{"formula": "Co monomer on Cu(110)", "xc": "transition-state theory on RPBE with r²SCAN+rVV10's prefactor", "remark": "the same calculation in r2SCAN+rVV10 missed its lab check on barriers; the prefactor is assumed, and may be tenfold off", "jump rate per path along the easiest diffusion direction at 25 °C [s⁻¹]": 3.7e+07, "jump rate per path along the easiest diffusion direction at 100 °C [s⁻¹]": 3.8e+08, "jump rate per path along the easiest diffusion direction at 250 °C [s⁻¹]": 5.5e+09, "jump rate per path along the easiest diffusion direction at 400 °C [s⁻¹]": 2.4e+10}
{"formula": "isolated Mo adatom on Ru(0001) with 25% Mg in the top layer", "xc": "transition-state theory on PBEsol", "remark": "not checked against measurements; the added element's arrangement is assumed", "jump rate per path along the easiest diffusion direction at 25 °C [s⁻¹]": 1.6e-29, "jump rate per path along the easiest diffusion direction at 100 °C [s⁻¹]": 3.4e-21, "jump rate per path along the easiest diffusion direction at 250 °C [s⁻¹]": 1.1e-11, "jump rate per path along the easiest diffusion direction at 400 °C [s⁻¹]": 1.9e-06}
{"formula": "a single Cu adatom on W(110) with In in a quarter of its top layer", "xc": "transition-state theory on r²SCAN+rVV10", "remark": "not checked against measurements; the added element's arrangement is assumed", "jump rate per path along the easiest diffusion direction at 25 °C [s⁻¹]": 0.069, "jump rate per path along the easiest diffusion direction at 100 °C [s⁻¹]": 39, "jump rate per path along the easiest diffusion direction at 250 °C [s⁻¹]": 54000, "jump rate per path along the easiest diffusion direction at 400 °C [s⁻¹]": 3e+06}